We ran AM05 on the tetragonal strontium calcium sulfide Sr3CaS4(110) surface (space group P4/mmm) (8.8 Å film) and found that its IP is 4.10 eV. When the tetragonal CdNa2Se4Si(100) surface (space group I-4) (16.7 Å film) is calculated with r2SCAN meta-GGA, the IP is 5.87 eV. We ran r2SCAN meta-GGA on the hexagonal Al3As2Sb(10-10) surface (space group P63mc) (10.7 Å film) and found that its IP is 4.95 eV. When the (100) surface of SrO2 (space group Immm) (14.7 Å film) is calculated with HLE17, the IP is 4.66 eV. We ran HSE06 hybrid DFT on the monoclinic Ba2GeO2S2(010) surface (space group P21/m) (9.2 Å film) and found that its IP is 6.40 eV. When the orthorhombic Cd5Se2Te3(100) surface (space group Imm2) (9.0 Å film) is calculated with r2SCAN meta-GGA, the IP is 5.72 eV. When the (010) surface of RaMg2S3 (space group Immm) (7.8 Å film) is calculated with DFT (PBEsol), the IP is 4.46 eV. We ran r²SCAN+D3(BJ) on the orthorhombic AsHgSbSr2(100) surface (space group Cmc21) (4.6 Å film) and found that its IP is 3.47 eV. We ran rev-vdW-DF2 on a 2D sheet of monoclinic MoS3SeW (space group Pm) (1 layer) (remark: doubtful) and found that its IP is 6.06 eV. When a 2D sheet of trigonal manganese nickel oxide Mn2NiO8 (space group P-3) (3 layers) is calculated with HISS, the IP is 9.41 eV. When the rhombohedral indium tin bromide InSnBr3(11-20) surface (space group R3c) (11.9 Å film) is calculated with HISS (remark: doubtful: the cells may differ in a second way, such as a distortion that only some of them made, so their differences needn't come from the stated change), the IP is 6.50 eV. When the trigonal strontium copper selenide SrCu2Se2(11-20) surface (space group P-3m1) (6.2 Å film) is calculated with DFT (PBEsol), the IP is 3.69 eV.